DFT results

ordered InSe0.75S0.25, two-dimensional structure, ε_biax = +0.8% in plane by SCAN (remark: doubtful) -> ionization potential 6.19 eV
GdFe2Si2 (I4/mmm) by PET-OMat-S (machine-learned potential) -> V/N 15.2 Å³/atom
hexagonal lutetium oxide, +1.5% (0001) biaxial strain by PBE+D3 -> theoretical direct band gap 3.721 eV; vs measured: unstrained Lu2O3 (Ia-3): band gap = 5.5 eV
CdMgSSe (P3m1), uniaxial [1-100] strain of +0.5% by DFT (r2SCAN) -> harmonic average of the effective mass of holes over crystal directions 0.496 m_0